rVV10 predicts that Y2In2Se5S [Cm, No. 8] has a direction-averaged hole mass mh (harmonic mean) of 0.416 m_0, a Voigt–Reuss–Hill shear modulus of 15.97 GPa, a Young's modulus (Voigt–Reuss–Hill average) of 41.86 GPa, a frequency of the highest optical mode at Γ in the computed cell of 261.5 1/cm, a mixing energy relative to YInSe3 and YInS3 in the P3m1 structure of 26.77 meV atom⁻¹ and a Poisson's ratio from the Hill-averaged bulk and shear moduli of 0.311.

optB88-vdW gives Hf3Si3N8 [R-3m] a direction-averaged hole mass mh (harmonic mean) of 0.663 m_0.

N12 gives MgGaAlS3Te [P1, No. 1] a direction-averaged hole mass mh (harmonic mean) of 1.589 m_0 and a frequency of the highest optical mode at Γ in the computed cell of 440.0 1/cm.

PBEsol predicts that K2NbAsO6 [Fm-3m, No. 225] (remark: doubtful) has a direction-averaged hole mass mh (harmonic mean) of 1.335 m_0.

AM05 predicts that LiSr2AgP2 [P-6m2, No. 187] has a direction-averaged hole mass mh (harmonic mean) of 0.140 m_0.

WC gives Al4P3As [P-4m2] a direction-averaged hole mass mh (harmonic mean) of 0.330 m_0.

PBEsol predicts that CsTlInNbTe4 [I222, No. 23] has a direction-averaged hole mass mh (harmonic mean) of 0.447 m_0, a Voigt–Reuss–Hill shear modulus of 5.74 GPa, a Young's modulus (Voigt–Reuss–Hill average) of 15.43 GPa, a frequency of the highest optical mode at Γ in the computed cell of 269.4 1/cm, a mixing energy relative to CsTl2NbTe4 and CsIn2NbTe4 in the I-42m structure of -2.876 meV atom⁻¹ and a Poisson's ratio from the Hill-averaged bulk and shear moduli of 0.345.

MS1 predicts that Mg2Si2P3Bi [C2, No. 5] (remark: doubtful) has a direction-averaged hole mass mh (harmonic mean) of 0.323 m_0.